Calculated properties

Formula; Space group; System; Functional; Maximum displacement of a host atom from its unrelaxed position [Å]
RbAuS2O8; P-1; neutral Cu in an interstitial position (Cu_{i}), 36-atom cell; hybrid DFT (HSE06); 0.968
Ga6P3As2Sb; Pm; neutral F in an interstitial position (F_{i}), 24-atom cell; DFT (r2SCAN); 0.207
ordered Ga0.25Al0.75P0.5As0.5; R3m; neutral F in an interstitial position (F_{i}), 32-atom cell; DFT (r2SCAN); 0.461
Sc3In2GaN6; P-3m1; neutral O in an interstitial position (O_{i}), 36-atom cell; DFT (r2SCAN); 0.763
Sr2In2Bi2As; C2/m; neutral vacancy on the As sublattice (V_{As}), 28-atom cell; DFT (r2SCAN); 0.498
Ga5BAs6; Cm; neutral vacancy on the As sublattice (V_{As}) (site 3 of 6), 72-atom cell; DFT (r2SCAN); 0.757
Au2In2SnBi; R3m; neutral Sn on the Bi site (Sn_{Bi}), 24-atom cell; DFT (r2SCAN); 0.145
LiAlSi2O6; C222; neutral Al self-interstitial (Al_{i}), 40-atom cell; hybrid DFT (HSE06); 1.715